Calculated properties

Within r2SCAN+rVV10, NbReSTe3 in P3m1 is found to have a formation enthalpy of -0.3 eV/atom. Within vdW-DF-C09, RuCrAs2 in Pmc21 (remark: doubtful: it includes the strain energy of another functional's geometry) is found to have a formation enthalpy of -0.1 eV/atom. Within DFT-r2SCAN, Bi1 I6 Mg1 Na1 in P312, #149 is found to have a formation enthalpy of -1.1 eV/atom. Within DFT-PBEsol, TiTaGaC in P-3m1 is found to have a formation enthalpy of -0.7 eV/atom. Within MACE-MPA-0+D3(BJ) (machine-learned potential), O4 Os1 Rb4 in C2/m, #12 is found to have a formation enthalpy of -1.4 eV/atom. Within DFT-r2SCAN, Nb2 Pt1 V2 in Pm, #6 (Pm-ordered, unlike-pair fraction 55%) is found to have a formation enthalpy of -0.2 eV/atom. Within MS1, Al1 Re1 V2 in P4₂/mmc, #131 is found to have a formation enthalpy of -0.3 eV/atom. Sr2HfZrSb4 in P2/m was studied in DFT-HSE06 (remark: doubtful: it includes the strain energy of another functional's geometry), where its formation enthalpy equals -0.9 eV/atom.